Formula, Space group, Functional, net spin moment [μB per atom]
NaHgIn3Sb4, "P-43m, #215", r2SCAN+rVV10, 0.00
YFeScCrN4, "C2/m, #12", r2SCAN, 0.00